Simulation summary

Q: What does DD-PBE0 on HSE06 geometries give for a C_O center in wurtzite ZnO (space group P63mc) (charge 0, spin 1, about C1 symmetry, nucleus: Zn with 3 O at 1.95 to 1.99 Å and 1 C at 2.04 Å, 2.04 Å from the atom with the most spin)?
A: The quadrupole coupling eQVzz/h of ⁶⁷Zn is 7.84 MHz and the net spin on the atom (in its Voronoi cell) is 0.105 electrons.

Task: estimate the PBEsol on HSE06 geometries result for Al on Zn's site next to N on O's site in InGaZnO4 (space group P2/m) (Ga and Zn ordered in rows, charge +1, spin 1/2, on the O site with 2 Ga and 2 Zn at a mean 2.03 Å, about Cs symmetry, nucleus: Zn with 4 O at 1.93 to 2.03 Å, 2.55 Å from the atom with the most spin).
Answer: quadrupole coupling eQVzz/h of ⁶⁷Zn 8.82 MHz and net spin on the atom (in its Voronoi cell) 0.027 electrons